Crystal & System & Theory & Remark & Result \\
\hline
bixbyite In2O3 & N-on-O substitution, charge +2, spin 1/2, about C1 symmetry, nucleus: In with 5 O at 2.11 to 2.23 Å and 1 N at 2.32 Å, 2.32 Å from the atom with the most spin & DD-PBE0 on HSE06 geometries & the isotropic part lacks core polarization & ¹¹⁵In isotropic hyperfine constant -97.8 MHz; anisotropic ¹¹⁵In hyperfine interaction constant b (A∥ = a + 2b) 2.67 MHz \\
amorphous phase of In-Ga-Zn-O with 2:1:3 cation stoichiometry & In atom (bonded to 6 O; 3.99 Å from the defect) at interstitial H (charge -1; as H on metal; nearest metals Zn at 1.6 Å, Zn at 1.7 Å, Ga at 2.5 Å, Zn at 2.5 Å and Ga at 3.0 Å) & LAK on r²SCAN geometries & such values missed their lab check, which had only other elements; a learned potential made the glass; usually not the lowest form at this charge & QCC C_Q for In-115 -195 MHz \\